LDA gives In4Ni2Mg (10-11) (R-3m) (7.4 Å slab) (remark: doubtful) a density of states within about 0.2 eV of the Fermi energy of 0.581 states/eV per atom.
HISS gives BiPd4P (Cm) a calculated energy band gap of 0.00 eV.
GGA-PBEsol predicts that Hf2PSe (R3m) has a density of states within about 0.2 eV of the Fermi energy of 0.605 states/eV per atom and a mean Fermi velocity ⟨v_F⟩ of 4.773 10⁵ m/s.
MS-B86bl gives a neutral Te-on-Cr antisite in CrCsTe2 (R3m) (cell size N_atoms = 28) a total magnetic moment per cell of 19 Bohr magnetons and a largest local magnetic moment (spin contribution) of 3.331 Bohr magnetons.
GGA-PBEsol predicts that a neutral Ti-on-In antisite in InAu2Ti3 (P4/mmm) (cell size N_atoms = 24) (remark: doubtful) has a total magnetic moment per cell of 1.655 Bohr magnetons.
optB86b-vdW gives FeNi3 (110) (P4/mmm) (7.0 Å slab) (remark: doubtful: it includes the strain energy of another functional's geometry) a surface energy γ of 2.64 J/m².
GAM predicts that a neutral Rh-on-Mg antisite in Zn2Rh4TiMg (P4/mmm) (cell size N_atoms = 32) has a density of states within about 0.4 eV of the Fermi energy of 0.558 states/eV per atom.
GGA-PBEsol gives TlGeSbBr6 (P312) a lattice parameter along the a axis of 7.136 angstrom and a lattice constant c of 7.132 angstrom.
LDA gives Au4NiY5 (110) (P4/mmm) (9.9 Å slab) (remark: doubtful: it includes the strain energy of another functional's geometry) a surface energy γ of 1.37 J/m².
M08-HX gives P on the Se site in Al2TeSe4 (I4/m) (1-in-16 replacement) (remark: doubtful) a calculated largest gap near E_F of 2.674 eV.
r²SCAN predicts that the (10-11) surface of Ag2Cu5 (R-3m) (11.5 Å film) has a work function of 4.45 eV.
PET-MAD-S 1.6 (machine-learned potential) gives Au4In4SnBi3 (Pm) an incompressibility of 62 GPa.
rev-vdW-DF2 predicts that Tl2Ca2S2BrCl (Pm) has a ΔH_mix relative to CaTlSCl (R3m) and CaTlSBr (R3m) of 0.721 meV per atom.
HSE gives the (001) surface of MgPd2As (Pnma) (14.0 Å film) a density of states within about 0.2 eV of the Fermi energy of 0.329 states/eV per atom.
PET-OMat-S (machine-learned potential) predicts that MgScHfFe (P4mm) has a lowest optical phonon frequency at Γ (imaginary shown as negative) of 89.35 1/cm.
r2SCAN+SOC gives Sn on the Se site (site 1 of 4) in 4Hc-tantalum(IV) selenide (1-in-24 replacement) (remark: doubtful: it includes the strain energy of another functional's geometry) a substitution energy E_sub of 2.60 eV.
HSE predicts that RhMg2Sr (001) (Cmcm) (12.0 Å slab) has a density of states within about 0.2 eV of the Fermi energy of 0.363 states/eV per atom.
HISS+SOC predicts that CsGaSe2 (C2/c) has a calculated largest gap near E_F of 3.958 eV and a calculated ε(lowest unoccupied) − ε(highest occupied) of 3.958 eV.
PET-OMAD-S (machine-learned potential) predicts that Tl2MgSiTe4 (100) (I-42m) (12.5 Å slab) has a surface energy γ of 0.17 J/m².
LDA gives PdIr2Zr (P4/mmm) a density of states within about 0.4 eV of the Fermi energy of 0.701 states/eV per atom.
HISS gives V3SrO8 (110) (C2/m) (4.7 Å slab) a conduction band minimum below the vacuum level of 4.83 eV.
optB88-vdW predicts that Ag on the Pt site (site 2 of 3) in platinous sulfide (P42/m) (1-in-16 replacement) has a calculated ε(lowest unoccupied) − ε(highest occupied) of 0.000 eV.
r2SCAN+D3(BJ) predicts that neutral interstitial Sn in TaSnTiS6 (Cm) (cell size N_atoms = 27) has a largest atomic shift in the host crystal of 0.646 angstrom.
BLYP gives Ir on the Sr site (6-fold site) in strontium oxyorthosilicate (P4/ncc) (1-in-12 replacement) (remark: doubtful) a calculated largest gap near E_F of 1.753 eV.